Computed values

HSE12 predicts that As1 N3 O2 Si4 in No. 9 (P1 order with 31% unlike pairs) (remark: doubtful: it includes the strain energy of another functional's geometry) has an energy relative to the P1 ordering with 54% unlike pairs of -62.07 meV/atom.